diffusion of the pair of substitutional Al and a vacancy on Ta sites along the (11-22) twin boundary in WC-type TaN was studied in RPBE (remark: not checked against measurements; not relaxed in its magnetic state), where its defect segregation energy with respect to bulk TaN (negative = bound) equals -2.70 eV.